AlCo6P4 (P-6m2, no. 187) was studied in PBEsol (remark: without LO-TO splitting), where its ω_max(Γ) equals 476 1/cm.